Computed values

With DFT-PBEsol, we obtain for O3-NaCoO₂ (11-20) (8.7-Å-thick slab) a net magnetic moment μ of 0.3 μB/atom.
With DFT (LDA), we obtain for Co₄Ga₃Ge (110) (P4/mmm, No. 123) (4.0-Å-thick slab) a net magnetic moment μ of 0.2 μB/atom.
With optB88-vdW, we obtain for FePt₂Ni₂ (R3m, No. 160) a net magnetic moment μ of 0.9 μB/atom.
Calculations on CaMnAsH (P4/nmm, No. 129) with DFT-PBEsol yield a net magnetic moment μ of 0.4 μB/atom.
With DFT (LDA), we obtain for orthorhombic YNiO₃ perovskite (100) (5.5-Å-thick slab) a net magnetic moment μ of 0.2 μB/atom.
Calculations on MnGa₁₂ (001) (Im-3, No. 204) (7.5-Å-thick slab) with DFT-HSE06 yield a net magnetic moment μ of 0.2 μB/atom.
Calculations on MnNiSe₃ (0001) (R-3, No. 148) (10.5-Å-thick slab) with rMS-RPBEl (remark: doubtful) yield a net magnetic moment μ of 0.6 μB/atom.
With DFT-r2SCAN, we obtain for ZrNbCo₄ (F-43m, No. 216) (remark: doubtful) a net magnetic moment μ of 0.8 μB/atom.
Calculations on EuAu₂Ge₂ (100) (I4/mmm, No. 139) (4.4-Å-thick slab) with HISS yield a net magnetic moment μ of 1.5 μB/atom.
With DFT-HSE06, we obtain for the (11-20) surface of Rh2CoAl (P3m1) (5.4 Å film) a net magnetic moment μ of 0.9 μB/atom.
With r²SCAN+rVV10, we obtain for ordered Mo₀.₅W₀.₅IrRh₃Ni₃ (I-42m, No. 121) a net magnetic moment μ of 0.4 μB/atom.
Calculations on CoNiCuAl₃ (110) (P4mm, No. 99) (6.1-Å-thick slab) with DFT-PBEsol yield a net magnetic moment μ of 0.1 μB/atom.
Calculations on a film, in (001) orientation, of ZrTiSn (ca. 8 Å thick, in the ordered crystal's own setting, outermost Sn sites occupied by Ga) with DFT-PBEsol yield a net magnetic moment μ of 0.3 μB/atom.
With DFT-HSE06, we obtain for UIr₂Ge₂ (100) (P4/nmm, No. 129) (6.2-Å-thick slab) (remark: not the ground state) a net magnetic moment μ of 0.4 μB/atom.
With DFT-HSE06, we obtain for RhNi₄ (I4/m, No. 87) a net magnetic moment μ of 0.9 μB/atom.
Calculations on CuMnBiSe₃ (P2₁/m, No. 11) with HISS (remark: not the ground state) yield a net magnetic moment μ of 0.8 μB/atom.